At the DFT (r2SCAN) level, chlorine at a Σ5 (001) twist grain boundary in face-centered cubic rhodium (substitutional at Rh site, 2.77 solute atoms/nm²) shows a shortest Cl-Rh contact of 2.26 Å, a QTAIM (Bader) atomic charge of the Cl solute of -0.40 e and an expansion normal to the boundary relative to the clean boundary of 0.07 Å.